Calculated properties

the surface reaction CH<sub>2</sub>CHCHC_ads → CHCHCHC_ads + H_ads on single-crystal Rh(100) was studied in rev-vdW-DF2 (remark: not checked against measurements), where its reaction energy (each species adsorbed separately) equals -0.16 eV.
CH<sub>3</sub>CH<sub>2</sub>I* → CH<sub>2</sub>CH<sub>2</sub>I* + H* on Ru(0001) already carrying 2.0 × 10¹⁴ CH<sub>2</sub>CHCHCH<sub>2</sub>/cm² (lateral cell area: 1.02 nm²) was studied in r2SCAN+rVV10//rev-vdW-DF2 (remark: not checked against measurements; an adsorbed state may be short-lived), where its reaction energy (each species adsorbed separately) equals 0.14 eV.
Within rev-vdW-DF2, the reaction Ir(hfac)(CO)2* + H* → Ir(CO)2* + Hhfac* on Ir(100) (Hhfac: hexafluoroacetylacetone (enol), hfac: hexafluoroacetylacetonate) (remark: this method puts whole depositions too far uphill) is found to have a reaction energy (each species adsorbed separately) of -0.58 eV.
the reaction AlH2(N(CH3)3)* → AlH(N(CH3)3)* + H* on Al/Cu-terminated θ-CuAl2(101) was studied in optB88-vdW//rev-vdW-DF2 (remark: this method puts whole depositions too far uphill), where its reaction energy (each species adsorbed separately) equals -0.15 eV.
Within RPBE//rev-vdW-DF2, the reaction Al(CH3CH(CH2)CH3)2(Me-amd)* → Al(CH3CH(CH2)CH3)(Me-amd)* + CH3CH(CH2)CH3* on Al-terminated NiAl(100) (Me-amd: N,N'-dimethylacetamidinate) (remark: this method puts whole depositions too far uphill) is found to have a reaction energy (each species adsorbed separately) of -1.10 eV.
the surface reaction ZrCpCl3* + AlCl₂* → ZrCpCl2* + AlCl₃* on the Al-terminated (110) surface of D0_23 ZrAl₃ was studied in RPBE//rev-vdW-DF2 (remark: this method puts whole depositions too far uphill), where its reaction energy (each species adsorbed separately) equals -0.57 eV.
MoO(CH<sub>2</sub>CHCH<sub>2</sub>)* dissociation into MoO* and CH<sub>2</sub>CHCH<sub>2</sub>* on Mo(111) was studied in r2SCAN+rVV10//rev-vdW-DF2 (remark: this method puts whole depositions too far uphill), where its reaction energy (each species adsorbed separately) equals 0.32 eV.
Within optB88-vdW//rev-vdW-DF2, the reaction Al(iPr-amd)(CH3)* → Al(iPr-amd)* + CH3* on Al-terminated Ni2Al3(10-11) (iPr-amd: N,N'-diisopropylacetamidinate) (remark: this method puts whole depositions too far uphill) is found to have a reaction energy (each species adsorbed separately) of 0.37 eV.
bond cleavage in adsorbed SiFN(CH<sub>3</sub>)<sub>2</sub> yielding SiN(CH<sub>3</sub>)<sub>2</sub>* + F* on the Mo/Si termination of tetragonal MoSi<sub>2</sub>(110) was studied in rev-vdW-DF2 (remark: not checked against measurements), where its reaction energy (each species adsorbed separately) equals 0.54 eV.